AlSb [F-43m] (+1.2% biaxial strain in the (111) plane) was studied in r²SCAN+D3(BJ), where its computed lowest direct band-gap energy E$_{dir}$ equals 1.821 eV. In the lab, unstrained AlSb (zincblende, F-43m) shows a smallest direct gap of 2.22 eV.
Co2Ge [Pnma] (-1% biaxial strain in the (010) plane) was studied in PBEsol, where its distance from Co to its farthest first-shell neighbor equals 2.729 angstrom and its ε$_{zz}$ (z normal to the (010) plane) equals 0.967 %.
Within rev-vdW-DF2, a freestanding sheet of ordered PtS$_{0.5}$Se$_{1.5}$ (remark: doubtful) is found to have an ionization potential (IP) of 5.75 eV.
Within PBEsol, Al2PAs [R3m] is found to have a V/N of 21.7 Å^3/atom.
Within PBE, KSbSe2 [P2/c] (-4.5% biaxial strain in the (100) plane) is found to have an a of 6.751 angstrom, a lattice parameter b of 6.332 angstrom, a cell parameter along the c axis of 12.93 angstrom, a D$_{calc}$ of 4.048 g/cc, a nearest-neighbor distance averaged over all atoms of 2.749 angstrom and a d$_{min}$(Sb–first shell) of 2.595 angstrom.
Within MACE-MPA-0+D3(BJ) (machine-learned potential), Ga$_{3}$As$_{2}$Sb [#44] (-3% isotropic strain within the (100) plane) is found to have a softest optical mode frequency at q = 0 (negative if unstable) of 59.93 cm-1.
Within r2SCAN, defect chalcopyrite CdIn2Te4 [I-4] is found to have a computed lowest direct band-gap energy E$_{dir}$ of 1.331 eV. Experimentally, it has a smallest direct gap of 1.25 eV (293 K, unpolarized, optical absorption).
purple plague (AuAl2) [Fm-3m] (-1.6% uniaxial strain along [001]) was studied in PET-OMat-S (machine-learned potential) (remark: without LO-TO splitting), where its top zone-centre optical mode equals 243 cm-1.
Within WC, ordered In$_{0.5}$Al$_{0.5}$N [#166] (-0.5% isotropic strain within the (0001) plane) is found to have a V/N of 10.4 Å^3/atom.
RuCuAl$_{4}$ [#123] was studied in PBEsol (remark: doubtful: it includes the strain energy of another functional's geometry), where its formation energy from the elements equals -0.27 eV/atom.
Within MACE-MPA-0 (machine-learned potential), YScO3 [P3m1] is found to have a formation energy from the elements of -3.59 eV/atom.
In$_{2}$GaP$_{3}$ [#119] was studied in PBEsol, where its G$_{VRH}$ equals 37.03 GPa, its modulus of elasticity (Hill average) equals 94.74 GPa, its second-order elastic constant C$_{11}$ equals 128.2 GPa, its second-order elastic constant C$_{12}$ equals 30.32 GPa and its second-order elastic constant C$_{13}$ equals 55.24 GPa.